First-principles data

PdAs$_2$F$_{12}$ [P$\bar{1}$, #2] / r2SCAN + spin-orbit coupling (remark: The undoped crystal's own electrons and holes change the coefficient by 10 μV/K or more up to 10¹⁹ per cm³ at 600 K and up to 10²⁰ at 900 K, and the second set's often at heavier doping and lower temperature too. Those values, of which some even have their sign reversed, hang on the gap, and on giving electrons and holes the same relaxation time. r2SCAN usually makes a gap too narrow. HSE06 gives these bands a gap of 2.97 eV; The holes are so heavy that they may hop rather than move in bands, which the calculation assumes) / undoped Seebeck coefficient at 600 K in the density-of-states scattering model: -861 μV K⁻¹ / undoped Seebeck coefficient at 900 K in the density-of-states scattering model: -599 μV K⁻¹
In$_5$Bi$_3$S$_{12}$ [C2/m, #12] / r2SCAN + spin-orbit coupling / undoped Seebeck coefficient at 900 K in the density-of-states scattering model: -732 μV K⁻¹
GaPt$_2$Hf$_2$Sb [I$\bar{4}$2d, #122] / r2SCAN + spin-orbit coupling (remark: The undoped crystal's own electrons and holes change the coefficient by 10 μV/K or more up to 10¹⁸ per cm³ at 900 K, and the second set's often at heavier doping and lower temperature too. Those values hang on the gap, and on giving electrons and holes the same relaxation time. HSE06 gives these bands a gap of 1.20 eV) / undoped Seebeck coefficient at 600 K in the density-of-states scattering model: 58 μV K⁻¹ / undoped Seebeck coefficient at 900 K in the density-of-states scattering model: 62 μV K⁻¹
BiCuPtS3 [P212121] / r2SCAN + spin-orbit coupling (remark: The undoped crystal's own electrons and holes change the coefficient by 10 μV/K or more up to 10¹⁹ per cm³ at 600 K and up to 10²⁰ at 900 K, and the second set's often at heavier doping and lower temperature too. Those values, of which some even have their sign reversed, hang on the gap, and on giving electrons and holes the same relaxation time. r2SCAN usually makes a gap too narrow. HSE06 gives these bands a gap of 0.96 eV) / undoped Seebeck coefficient at 300 K in the density-of-states scattering model: -480 μV K⁻¹ / undoped Seebeck coefficient at 600 K in the density-of-states scattering model: -296 μV K⁻¹ / undoped Seebeck coefficient at 900 K in the density-of-states scattering model: -193 μV K⁻¹
Cu2ZnSiTe3S [Cm] / HSE06 + spin-orbit coupling / undoped Seebeck coefficient at 600 K in the density-of-states scattering model: -578 μV K⁻¹ / undoped Seebeck coefficient at 900 K in the density-of-states scattering model: -453 μV K⁻¹
In$_2$Sr$_3$P$_4$ [Pnnm, #58] / r2SCAN + spin-orbit coupling (remark: The undoped crystal's own electrons and holes change the coefficient by 10 μV/K or more up to 10¹⁸ per cm³ at 900 K, and the second set's often at heavier doping and lower temperature too. Those values hang on the gap, and on giving electrons and holes the same relaxation time. r2SCAN usually makes a gap too narrow. HSE06 gives these bands a gap of 1.33 eV) / undoped Seebeck coefficient at 600 K in the density-of-states scattering model: -707 μV K⁻¹ / undoped Seebeck coefficient at 900 K in the density-of-states scattering model: -457 μV K⁻¹
Cs$_2$Te$_5$ [Cmcm, #63] / HSE06 + spin-orbit coupling / undoped Seebeck coefficient at 600 K in the density-of-states scattering model: 49 μV K⁻¹ / undoped Seebeck coefficient at 900 K in the density-of-states scattering model: -66 μV K⁻¹
GaMg$_2$AgTe$_4$ [I$\bar{4}$2m, #121] / r2SCAN + spin-orbit coupling / undoped Seebeck coefficient at 900 K in the density-of-states scattering model: -662 μV K⁻¹
HfS$_3$ (hafnium trisulphide) [P2$_1$/m, #11] / r2SCAN + spin-orbit coupling / undoped Seebeck coefficient at 900 K in the density-of-states scattering model: -693 μV K⁻¹
PtNa$_2$C$_2$ [P$\bar{3}$m1, #164] / HSE06 + spin-orbit coupling / undoped Seebeck coefficient at 300 K in the density-of-states scattering model: -999 μV K⁻¹ / undoped Seebeck coefficient at 600 K in the density-of-states scattering model: -532 μV K⁻¹ / undoped Seebeck coefficient at 900 K in the density-of-states scattering model: -365 μV K⁻¹
Sb$_4$Se$_3$ [R$\bar{3}$m, #166] / r2SCAN + spin-orbit coupling (remark: The undoped crystal's own electrons and holes change the coefficient by 10 μV/K or more up to 10¹⁹ per cm³ at 300 K, up to 10²⁰ at 600 K and up to 10²⁰ at 900 K, and the second set's often at heavier doping and lower temperature too. Those values hang on the gap, and on giving electrons and holes the same relaxation time. r2SCAN usually makes a gap too narrow. HSE06 gives these bands a gap of 0.04 eV) / undoped Seebeck coefficient at 300 K in the density-of-states scattering model: 113 μV K⁻¹ / undoped Seebeck coefficient at 600 K in the density-of-states scattering model: 68 μV K⁻¹ / undoped Seebeck coefficient at 900 K in the density-of-states scattering model: 42 μV K⁻¹
In$_2$GeS [I$\bar{4}$2d, #122] / r2SCAN + spin-orbit coupling (remark: The undoped crystal's own electrons and holes change the coefficient by 10 μV/K or more up to 10¹⁹ per cm³ at 600 K and up to 10²⁰ at 900 K, and the second set's often at heavier doping and lower temperature too. Those values, of which some even have their sign reversed, hang on the gap, and on giving electrons and holes the same relaxation time. r2SCAN usually makes a gap too narrow. HSE06 gives these bands a gap of 0.70 eV) / undoped Seebeck coefficient at 300 K in the density-of-states scattering model: -550 μV K⁻¹ / undoped Seebeck coefficient at 600 K in the density-of-states scattering model: -217 μV K⁻¹ / undoped Seebeck coefficient at 900 K in the density-of-states scattering model: -124 μV K⁻¹
BiCuOS (bismuth copper oxysulfide) [P4/nmm, #129] / HSE06 + spin-orbit coupling / undoped Seebeck coefficient at 600 K in the density-of-states scattering model: -775 μV K⁻¹ / undoped Seebeck coefficient at 900 K in the density-of-states scattering model: -510 μV K⁻¹
ordered CaMgGe$_{0.5}$Si$_{0.5}$ [P4mm, #99] / HSE06 + spin-orbit coupling / undoped Seebeck coefficient at 300 K in the density-of-states scattering model: 25 μV K⁻¹ / undoped Seebeck coefficient at 600 K in the density-of-states scattering model: 21 μV K⁻¹ / undoped Seebeck coefficient at 900 K in the density-of-states scattering model: 37 μV K⁻¹
Pd$_3$NiZrHf$_2$As$_4$ [Pm, #6] / HSE06 + spin-orbit coupling / undoped Seebeck coefficient at 300 K in the density-of-states scattering model: 5 μV K⁻¹ / undoped Seebeck coefficient at 600 K in the density-of-states scattering model: 3 μV K⁻¹ / undoped Seebeck coefficient at 900 K in the density-of-states scattering model: 2 μV K⁻¹
TbTlTe$_2$ [R$\bar{3}$m, #166] / HSE06 / undoped Seebeck coefficient at 600 K in the density-of-states scattering model: 758 μV K⁻¹ / undoped Seebeck coefficient at 900 K in the density-of-states scattering model: 501 μV K⁻¹